DFT (PBEsol) gives Ir8MnTi [P4/m] a density of states within about 0.4 eV of the Fermi level of 0.802 states/eV per atom, a spin polarisation near the Fermi level of 6.95 %, a shear modulus (Hill average) of 199.3 GPa, a Young's modulus (Hill average) of 495.8 GPa, a highest zone-centre vibration of the computed cell of 263.5 cm⁻¹ and a largest spin moment on one atom of 2.629 μB. DFT (PBEsol) gives Sc4BiAs2Te [Cmmm] a density of states within about 0.4 eV of the Fermi level of 0.328 states/eV per atom, a shear modulus (Hill average) of 47.31 GPa, a Young's modulus (Hill average) of 118.3 GPa, a highest zone-centre vibration of the computed cell of 272.8 cm⁻¹, an energy of mixing from Sc4Bi3Te and Sc4As3Te in the Cmmm structure of 85.06 meV/atom and a Poisson's ratio (Hill average) of 0.250. DFT (PBEsol) predicts that ZnRhIrV [Imm2] has a density of states within about 0.4 eV of the Fermi level of 0.653 states/eV per atom and a highest zone-centre vibration of the computed cell of 244.4 cm⁻¹. HSE06 hybrid DFT predicts that Ga5InSr4Si2 [Imm2] (on the lattice of Ba4InGa5Si2) has a density of states within about 0.4 eV of the Fermi level of 0.299 states/eV per atom. r2SCAN meta-GGA gives Ti2AgAu5 [Cmmm] a density of states within about 0.4 eV of the Fermi level of 0.681 states/eV per atom and a highest zone-centre vibration of the computed cell of 194.8 cm⁻¹. DFT (PBEsol) predicts that PbPt [P63/mmc] has a density of states within about 0.4 eV of the Fermi level of 0.468 states/eV per atom and a highest zone-centre vibration of the computed cell of 167.7 cm⁻¹. SOGGA11 predicts that ZrScLaMgO [Pmmm] has a density of states within about 0.4 eV of the Fermi level of 0.775 states/eV per atom. r2SCAN meta-GGA gives Mo5FeGe2 [P-4m2] (remark: doubtful: two programs disagree under PBEsol) a density of states within about 0.4 eV of the Fermi level of 0.576 states/eV per atom. DFT-LDA gives La6Ge2SeS3 [C2] a density of states within about 0.4 eV of the Fermi level of 0.394 states/eV per atom. HSEsol+SOC predicts that ScRhCuSi2 [F222] has a density of states within about 0.4 eV of the Fermi level of 0.436 states/eV per atom. DFT-LDA predicts that CuAgCaSi2 [F222] has a density of states within about 0.4 eV of the Fermi level of 0.312 states/eV per atom. HSE12+SOC predicts that ZrHf2N2 [C2/m] has a density of states within about 0.4 eV of the Fermi level of 0.223 states/eV per atom. r2SCAN meta-GGA gives LuScIn2 [P4/mmm] a density of states within about 0.4 eV of the Fermi level of 0.730 states/eV per atom, a highest zone-centre vibration of the computed cell of 212.4 cm⁻¹ and an energy of mixing from ScIn and LuIn in the P4/mmm structure of 6.355 meV/atom. optB88-vdW predicts that La2Cu2Al5Ga [Amm2] has a density of states within about 0.4 eV of the Fermi level of 0.316 states/eV per atom. DFT (PBEsol) gives Co4RhNb [F-43m] a density of states within about 0.4 eV of the Fermi level of 1.337 states/eV per atom, a spin polarisation near the Fermi level of -52.29 %, a shear modulus (Hill average) of 98.31 GPa, a Young's modulus (Hill average) of 259.5 GPa, an elastic constant C11 of 366.0 GPa and an elastic constant C12 of 176.9 GPa. optB88-vdW predicts that Mg2SnPb3As4 [Pm] has a density of states within about 0.4 eV of the Fermi level of 0.246 states/eV per atom.